BEEF-vdW, on RPBE's structures predicts that the (001) surface of TaPt3 (P2_1/m, #11) (slab: large) has an E_ads(C) from BEEF-vdW of 2.43 eV, an E_ads(O) from BEEF-vdW of -1.01 eV and a difference in adsorption energies ΔE_ads(C) − ΔE_ads(O) at the BEEF-vdW level of 3.45 eV.